First-principles data

Compound & Space group & Theory & Remark & Formation energy referenced to the C2/m phases of Ba$_{2}$Cu$_{2}$SSe$_{2}$ and Ba$_{2}$Cu$_{2}$STe$_{2}$ [meV per atom] \\
\hline
Ba2Cu2STeSe & Cm & HSE06 & doubtful: it includes the strain energy of another functional's geometry & 7.049 \\